With r2SCAN, we obtain for a hexagonal YNi$_3$B$_2$(10$\bar{1}$2) slab (space group P6/mmm) (without spin polarization) a surface energy per unit area of 1.79 J m⁻².

Calculations on trigonal Nb$_4$Al$_4$Si$_4$C$_{11}$ (space group P3m1) with r2SCAN yield a volume per atom of 11.0 Å³/atom.

Calculations on tetragonal RhNbO$_4$ (space group I4$_1$md) with r2SCAN yield a volume per atom of 11.2 Å³/atom.

Calculations on the (110) facet of tetragonal chromium disilicide (CrSi$_2$) (space group I4/mmm) (without spin polarization) with r2SCAN yield a surface energy per unit area of 2.18 J m⁻².

Calculations on an orthorhombic CoGa$_2$Al(001) slab (space group Cmcm) with r2SCAN yield a work function of 4.14 eV.

Calculations on tetragonal CaPbS$_2$ (space group I4$_1$/amd) with DD-r2SCANH with spin-orbit coupling yield a calculated band gap E$_g$ of 1.58 eV.

With r2SCAN, we obtain for hexagonal KGa$_2$Mo$_6$N$_9$ (space group P$\bar{6}$m2) a bulk modulus of 241 GPa.

Calculations on a (310)-oriented surface of tetragonal Cs8PdI6 (space group I4/mmm) with r2SCAN+rVV10 yield a surface energy per unit area of 0.26 J m⁻².

With r2SCAN, we obtain for Sc2Ge2O7 (space group C2/c) a bulk modulus of 141 GPa.

Calculations on rhombohedral PdZr$_8$P$_4$Se$_8$ (space group R$\bar{3}$m) with r2SCAN yield a volume per atom of 21.7 Å³/atom.

Calculations on orthorhombic Ag$_2$AlF$_5$ (space group Immm) with r2SCAN+rVV10 yield a G-modulus of 24 GPa and a modulus of elasticity of 66 GPa.

Calculations on rhombohedral ZrAl$_8$C$_7$ (space group R$\bar{3}$m) with HSE06 yield a net magnetization of 0.00 μB per atom.

Calculations on orthorhombic Bi$_2$Mg$_5$NiO$_9$ (space group Aem2) with PBE0 yield a calculated direct band gap of 3.19 eV, a volumetric mass density of 6.27 g/cm³ and a decomposition energy (negative if stable) of 57 meV atom⁻¹.

With r2SCAN, we obtain for LiTiO2 (space group I41/amd) a bulk modulus of 174 GPa.

Calculations on zinc-blende InAs (space group F-43m) with the study of doping limits (r2SCAN+rVV10, against HSE06's band edges) yield an E$_F$ − E$_V$ at the p-type doping limit of -0.75 eV and a depth of the n-type pinning level below the bottom of the conduction band of -1.22 eV.

Calculations on monoclinic RbCuPdSe$_5$ (space group P2$_1$/m) with HSE06 with spin-orbit coupling yield a calculated band gap E$_g$ of 1.76 eV.

With HSE06, we obtain for orthorhombic Y$_3$AlO$_6$ (space group Cmc2$_1$) a calculated direct band gap of 6.24 eV.

With RPBE, we obtain for the (201) surface of TaNb3C4 (space group Cmmm) a ΔE_H (RPBE) of 0.19 eV.

Calculations on a rhombohedral Li$_3$Ta$_8$Ru$_3$Ir$_5$Sn$_3$Ge$_5$(0001) slab (space group R3m) with r2SCAN (remark: may be polar) yield a surface energy per unit area of 1.85 J m⁻².

With r2SCAN, we obtain for triclinic Bi$_4$Ru$_6$O$_{19}$ (space group P1) a maximum local moment m$_{max}$ of 0.92 μB and a saturation magnetisation μ_0M_s of 0.00 T.

Calculations on the (0001) surface of Hg4Zr8N7 (space group P-3m1) with r2SCAN yield a work function of 4.40 eV.

With PBEsol, we obtain for hexagonal AuMoN$_2$ (space group P6$_3$/mmc) a calculated band gap E$_g$ of 0.00 eV.

Calculations on monoclinic Cu$_2$CdGe$_3$S$_8$ (space group P2) with HSE06 yield a calculated direct band gap of 2.03 eV and a calculated band gap with SOC of 2.03 eV.

With r2SCAN, we obtain for a rhombohedral Mg$_6$Zn$_7$InTe$_7$Se$_7$(10$\bar{1}$4) slab (space group R3) (remark: may be polar) a surface energy per unit area of 0.51 J m⁻².